compound & symmetry & method & plasma frequency ωp [eV] & Fermi velocity vF (rms) [×10⁵ m/s] & ρλ [×10⁻¹⁶ Ω m²] & lowest plasma frequency ωp [eV] & largest principal plasma frequency [eV] & best-axis ρλ [×10⁻¹⁶ Ω m²] \\
\hline
Ba₄IrGa₃ & Pmm2 & DFT-r2SCAN & 2.02 & 2.54 & 34.3 & 1.32 & 2.57 & 24.8 \\
Cu₃Te₂ & P4mm & DFT-r2SCAN & 3.76 & 5.43 & 20.3 & 2.86 & 4.14 & 17.5 \\
Mn2NiPtN & P4/mmm & DFT-r2SCAN & 4.04 & 5.04 & 15.6 & 3.35 & 5.15 & 9.77 \\
Nb6Mo5Mn & Immm & DFT-r2SCAN & 4.59 & 4.67 & 12.1 & 3.41 & 5.74 & 8.28 \\
V₅Ru₆In & Immm & DFT-r2SCAN & 3.04 & 2.41 & 14.2 & 2.57 & 3.40 & 11.2 \\
La₂MgAg₃Zn₄ & P4̄m2 & DFT-r2SCAN & 5.04 & 5.69 & 11.6 & 4.33 & 5.36 & 10.1 \\
La₄In₃Sn & I4/mmm & DFT-r2SCAN & 3.18 & 5.30 & 29.4 & 3.14 & 3.20 & 28.7 \\
SrMg2Zn9 & R-3m & DFT-r2SCAN & 4.89 & 7.16 & 16.0 & 4.76 & 4.96 & 15.3 \\